- TiAl3 (space group I4/mmm, #139), titanium atoms randomly occupying aluminum lattice sites, D022 lattice, 8% of Al sites (6.2 per 100 sites overall), SCF started from a ferromagnetic guess: DFT-PBEsol (remark: relaxed without spin) minimum interatomic distance r_min for Ti-Ti pairs 2.68 Å, smallest separation between any titanium atom and its nearest aluminum neighbour 2.65 Å, minimum interatomic distance r_min for Al-Al pairs 2.68 Å